silicon dangling bond back-bonded to three N atoms with an Br atom added, near the interface of SiO2 on Si3N4, distance from interface 1 into the amorphous Si3N4: 6.8 Å by HISS (remark: one site in one model; a lower structure may be missing; the passivant doesn't stay bonded at the defect; the defect moves or rebonds away from this site; a nearby site is lower; a lower state of another sort isn't counted; its rebonding leaves an atom further out short of a bond; the same calculation in HSE06 missed its lab check) -> transition level above valence band of amorphous Si3N4 (+2/0) 1.26 eV